- C diffusion along the coincidence interface of Cu(111) with Al-terminated α-Al2O3(0001), matched at 13:4 surface cells, rotated by 13.9°, Al2O3 strained by -4.2% and -4.2%: GGA-PBEsol (remark: the same calculation in r2SCAN missed its lab check; an idealized interface; the cell's two interfaces act on each other across the thin layer) activation energy including any defect formation (along [-101]) 0.64 eV, activation energy including any defect formation (along [1-21]) 0.64 eV
- Co diffusion along the Σ5 (210)[001] symmetric tilt grain boundary in fcc Rh: RPBE (remark: the same calculation in r2SCAN missed its lab check) activation energy including any defect formation (along [001]) 1.49 eV, activation energy including any defect formation (along [1-20]) 2.00 eV, activation energy in the easiest direction minus the bulk's -1.72 eV, activation energy in the easiest direction minus the bulk's, plus the segregation energy -1.93 eV
- Si diffusion along the coincidence interface of W(001) with TiN(001), matched at 8:9 surface cells, rotated by 45°, TiN strained by -0.2% and -0.2%: RPBE (remark: the same calculation in r2SCAN missed its lab check; an idealized interface) activation energy including any defect formation (along [010]) 3.21 eV, activation energy including any defect formation (along [-100]) 3.12 eV, activation energy in the easiest direction minus the bulk's -1.57 eV, activation energy in the easiest direction minus the bulk's, plus the segregation energy -3.27 eV
- P diffusion along the coincidence interface of Rh(111) with N-terminated WC-type TaN(0001), matched at 16:13 surface cells, rotated by 13.9°, TaN strained by 1.5% and 1.5%: r²SCAN (remark: this method missed its lab check; an idealized interface) activation energy including any defect formation (along [-101]) 1.32 eV, activation energy including any defect formation (along [1-21]) 1.32 eV, activation energy in the easiest direction minus the bulk's -0.75 eV, activation energy in the easiest direction minus the bulk's, plus the segregation energy -1.69 eV
- Si transport along the Σ5 (001) twist grain boundary in fcc Ir: GGA-PBEsol (remark: the same calculation in r2SCAN missed its lab check) activation energy including any defect formation (along [310]) 2.30 eV, activation energy including any defect formation (along [-130]) 2.30 eV
- tantalum interfacial diffusion at the coincidence-lattice interface of Mo(110) against Ti-terminated TiN(111), matched at 14:13 surface cells, rotated by 0.8°, TiN strained by 0.2% and -2.7%: r²SCAN (remark: this method missed its lab check; an idealized interface) activation energy including any defect formation (along [-111]) 4.49 eV, activation energy including any defect formation (along [1-12]) 4.49 eV, activation energy in the easiest direction minus the bulk's 0.01 eV, activation energy in the easiest direction minus the bulk's, plus the segregation energy 0.09 eV
- Cl diffusion along the coincidence interface of Ir(111) with N-terminated TiN(111), matched at 16:13 surface cells, rotated by 13.9°, TiN strained by 0.8% and 0.8%: RPBE (remark: the same calculation in r2SCAN missed its lab check; an idealized interface) activation energy including any defect formation (along [-101]) 2.49 eV, activation energy including any defect formation (along [1-21]) 2.49 eV, activation energy in the easiest direction minus the bulk's -0.49 eV, activation energy in the easiest direction minus the bulk's, plus the segregation energy -4.17 eV
- Al diffusion along the coincidence interface of Ru(0001) with O-terminated α-quartz SiO2(0001), matched at 13:4 surface cells, rotated by 13.9°, SiO2 strained by -0.9% and -0.9%: GGA-PBEsol (remark: the same calculation in r2SCAN missed its lab check; an idealized interface; may depend on the cell's width) activation energy including any defect formation (along [2-1-10]) 1.95 eV, activation energy including any defect formation (along [01-10]) 1.95 eV, activation energy in the easiest direction minus the bulk's -3.09 eV, activation energy in the easiest direction minus the bulk's, plus the segregation energy -5.79 eV